* Co5GaAl4 (space group P4/mmm): PET-OMat-S (machine-learned potential) heat of formation -0.5 eV atom⁻¹
* ordered Ga$_{0.25}$Al$_{0.75}$P$_{0.75}$As$_{0.25}$, (11$\bar{2}$0)-oriented slab, thickness ≈ 10 Å, indices referred to the ordered cell: r²SCAN ionization potential (IP) 5.8 eV